Computed values

## Na3Fe2O4 (C2221)
DFT (r2SCAN) results
formation energy: -1.56 eV per atom

## TlCuHg2Te4 (I-4)
DFT (r2SCAN) results
net magnetic moment: 0.00 μB per atom

## Ba2NiMn2O5 (I-4m2)
DFT (r2SCAN) results
largest atomic moment: 3.63 μB
magnetisation: 0.00 T
size of the spin polarisation at Fermi level: 0.0 %
lead of parallel spins over the best other order: -30 meV per magnetic atom

## ScCoSn (Imm2)
DFT (r2SCAN) results
formation energy: -0.38 eV per atom

## NaY2CuSe4 (R3m)
hybrid DFT (HSE06) results
computed band gap: 1.94 eV

## TiPdAs (P-62m)
r²SCAN+rVV10 results
formation energy: -0.80 eV per atom

## ScTiN2 (R-3m)
PBEsol, harmonic results
lowest optical phonon at Γ (negative if imaginary) by PBEsol: 228 cm⁻¹
highest phonon at Γ without the LO shift by PBEsol: 633 cm⁻¹
lowest phonon among the waves that double the cell (negative if imaginary) by PBEsol: 163 cm⁻¹
most imaginary phonon (negative, or 0 if there is none) by PBEsol: 0 cm⁻¹
top of the phonon spectrum by PBEsol: 633 cm⁻¹
mean phonon frequency by PBEsol: 398 cm⁻¹

## SnP2S6 (C2)
HSE06+D3 results
net magnetic moment: 0.00 μB per atom

## KAgSe (I41/amd)
DFT-PBE results
computed least direct gap: 2.02 eV

## Na2MnF5 (P4/mmm)
r²SCAN+U results
largest atomic moment: 3.27 μB
magnetisation: 0.00 T
lead of parallel spins over the best other order: -58 meV per magnetic atom

## SrMn2Sb2 (I4/mmm)
r²SCAN+rVV10 results
density: 5.63 g/cm³
energy above competing phases: 10 meV/atom
cohesive energy: 3.54 eV/atom

## Y6FeSb2 (P-62m)
DFT (r2SCAN) results
density: 5.58 g/cm³
energy above competing phases: 18 meV/atom
states at Fermi level: 0.63 per eV per atom

## PtCuBe2 (Fm-3m)
DFT (LDA) results
density: 11.29 g/cm³
states at Fermi level: 0.30 per eV per atom

## B1 TiC
DFT (r2SCAN) results
density: 4.88 g/cm³
states at Fermi level: 0.13 per eV per atom
measured: density = 4.9 g/cm³ (cubic)

## KLiO (P4/nmm)
DFT (r2SCAN) results
computed least direct gap: 4.02 eV

## Cs2PdBr3Cl (Amm2), compare: mixture
DFT (LDA) results
computed band gap in LDA: 1.41 eV

## Er3Ag3Sb4 (I-43d)
DFT (r2SCAN) results
formation energy: -0.67 eV per atom

## Li12BaSr4 (P-6m2)
DFT (r2SCAN) results
volume: 32.9 Å³ per atom

## oldhamite (CaS)
an optimally tuned hybrid results
computed band gap: 4.21 eV
measured: band gap = 4.43 eV (NaCl structure, 2 K, indirect, X-Gamma)

## GeSbI2 (P-3m1)
r²SCAN+rVV10 results
volume: 35.0 Å³ per atom

## CsV2HS2 (P4/mmm)
r²SCAN+rVV10 results
computed least direct gap: 1.03 eV

## LuBiSe3 (P21/m)
vdW-DF3-opt2 results
net magnetic moment: 0.00 μB per atom

## Sr2Bi2O3Se2 (C2)
DFT (r2SCAN) results
electronic permittivity by r2SCAN: 6.37

## NaSrFe2O6 (R3)
DFT (r2SCAN) results
volume: 11.6 Å³ per atom

## YRh2H6 (C2/m)
DFT (r2SCAN) results
formation energy: -0.38 eV per atom

## Na2ThF6 (P321)
hybrid DFT (HSE06) results
computed least direct gap: 9.10 eV
density: 5.41 g/cm³

## seifertite (SiO2) (Pbcn)
DFT-PBE results
formation energy: -2.53 eV per atom
measured: SiO2 (α-tridymite): formation enthalpy = -909.06 kJ/mol (298 K)

## Ba2HfMoO6 (P4/mmm)
hybrid DFT (HSE06) results
density: 7.70 g/cm³

## antiperovskite Y3AlC
DFT (r2SCAN) results
volume: 23.4 Å³ per atom

## SrS·2H2O (P4mm)
r²SCAN+rVV10 results
strongest infrared line: 3047 cm⁻¹
strength of the strongest infrared line: 5980 km/mol per formula unit
strength per volume of all the infrared lines: 128.92 km/mol per Å³
share of the strongest infrared line in the strength of all: 52 %
highest vibration at Γ, without the longitudinal shift: 3238 cm⁻¹

## ThHfBr8 (C2)
r²SCAN+rVV10 results
volume: 32.6 Å³ per atom

## Zn3BeS4 (I-42m)
r²SCAN+rVV10 results
net magnetic moment: 0.00 μB per atom